| formula | symmetry | case | theory | remark | isotropic ⁴⁷Ti hyperfine coupling a [MHz] | axial ⁴⁷Ti hyperfine coupling b (A∥ = a + 2b) [MHz] |
|---|---|---|---|---|---|---|
| anatase TiO2 | I41/amd | Fe on Ti's site, charge -2, spin 2, about D2d symmetry, nucleus: Ti with 6 O at 1.83 to 2.00 Å, 3.75 Å from the atom with the most spin, mean of 4 alike | r2SCAN on HSE06 geometries | hardly checked against measurements for such a metal; in a test radical the isotropic part was over 25% off the all-electron value | -0.80 | 0.21 |